When Li2ReCl6 in R-3 is calculated with r2SCAN+D3(BJ)+SOC, the net magnetic moment μ is 0.33 μ_B/atom.
We ran DFT (LDA) on K4SnGeSe2Te2 in Pm and found that its mean atomic volume is 34.8 Å³/atom.
We ran DFT-HSE06 on the Nb-In compound NbIn3 in I4/mmm and found that its single-crystal elastic constant C33 is 199.2 GPa, its single-crystal elastic constant C44 is 57.71 GPa, its isotropic Poisson ratio (VRH) is 0.246, its aggregate compressional wave velocity VP is 4.646 km/s, its polycrystalline shear wave velocity is 2.695 km/s and its Debye temperature (elastic) is 324.6 K.
When Lu3Sb2S in P-3m1 is calculated with DFT-PBEsol, the bulk resistivity × MFP, basal plane is 21.26 10⁻¹⁶ Ω m², the ρλ product along [001] is 46.35 10⁻¹⁶ Ω m², the isotropic Poisson ratio (VRH) is 0.248, the aggregate compressional wave velocity VP is 3.886 km/s, the polycrystalline shear wave velocity is 2.250 km/s and the Debye temperature (elastic) is 257.5 K.